DFT results

Crystal & Symmetry & System & Method & Result \\
\hline
Ag$_{2}$TeI$_{6}$ & P-31m & - & vdW-DF3-opt1 & lowest q = 0 optical phonon frequency ν$_{opt}$ (minus sign if imaginary) 13.70 cm⁻¹ \\
InGeSbTe$_{3}$ & P3m1 & in the InGeGaTe$_{3}$ lattice & DFT (r2SCAN) & ρ$_{0λ}$ along c 93.76 10⁻¹⁶ Ω m² \\